Simulation summary

Within HSE06, the interface of Ti(0001) on 4H-SiC(0001) (remark: the cell has a built-in field; an idealized interface; the same calculation in r2SCAN failed its lab check on Si and Ge) is found to have a Φ_Bn of 1.06 eV and a p-type Schottky barrier height of 2.08 eV.
a-Ga2O3/Ge was studied in dielectric-dependent PBE0 (remark: a learned potential made the glass; this method failed its lab check), where its theoretical insulator band gap equals 4.686 eV.
Within r²SCAN+rVV10, hexagonal NbSi2(10-10)/rhombohedral CdCl2(0001) is found to have a shortest nearest-neighbour distance across the interface of 2.59 Å and a dipole potential step across the interface of -0.56 eV.
cubic AuZn(111)/rhombohedral Ga2O3(0001) was studied in r²SCAN+rVV10, where its shortest nearest-neighbour distance across the interface equals 2.07 Å and its dipole potential step across the interface equals 0.20 eV.